Compound	Symmetry	Case	Method	Remark	Result
AuCdRhZn3	I4/mmm, #139	-	PET-OMat-S (machine-learned potential)	-	average volume per atom 16.0 Å³/atom
AlV5	Cmmm, #65	-	LDA	-	formation enthalpy -0.11 eV atom⁻¹
Br2CaCd	R-3m, #166	-	HISS	-	computed lowest direct bandgap 2.505 eV
HfMoNb2	P4/mmm, #123	sheared by +4.5% between the [001] and [100] axes	HSE06	-	computed E_g 0.00 eV
PRhSr	P-6m2, #187	-	LDA	doubtful	Fermi velocity averaged over the Fermi surface 3.587 10⁵ m/s
L12 MnNi3	Pm-3m, #221	+2% [110] uniaxial strain	PBEsol	-	lowest q = 0 optical phonon frequency ν_opt (minus sign if imaginary) 210.4 1/cm
AgSiSr	I-4m2, #119	-	r2SCAN	-	N(E) within ~0.2 eV of E_F 0.606 states/eV per atom; direction-averaged ω_p 2.812 eV; intraband plasma energy for polarisation parallel to the basal plane 2.562 eV; Drude plasma frequency for light polarized along c 3.254 eV; product of resistivity and electron mean free path, averaged over directions 24.91 10⁻¹⁶ Ω m²; (ρλ)_ab 25.12 10⁻¹⁶ Ω m²
Al6As5Sb	P3m1, #156	-	vdW-DF3-opt2	-	hole effective mass (harmonic mean over directions) 0.280 m_0
In3Te4	R-3m	+1.5% uniaxial strain along [1-100], other dimensions held	r2SCAN+D3(BJ)-ATM+SOC	-	N(E) within ~0.2 eV of E_F 0.205 states/eV per atom
Al4NAs3	Amm2	-	GFN1-xTB (tight binding)	doubtful: it relaxed to a cell whose proportions differ from the given one's by over 8%	lowest q = 0 optical phonon frequency ν_opt (minus sign if imaginary) 13.52 1/cm
Mo5Ti	P-3m1, #164	-	EAM (force field)	-	average volume per atom 15.9 Å³/atom
La3P2Se	C2/m, #12	-	PBEsol	-	N(E) within ~0.4 eV of E_F 0.334 states/eV per atom; highest phonon frequency at q = 0 for the cell used in the calculation 262.2 1/cm